First-principles data

Within HSE06 hybrid DFT, Na2LaBiTe4 [P2/m] (remark: doubtful: it includes the strain energy of another functional's geometry) is found to have a formation energy of -1.1 eV/atom. Within DFT (PBEsol), HfS [P63/mmc] (at the lattice parameters of TiS) is found to have a phonon-limited resistivity at 300 K of 19 μΩ cm.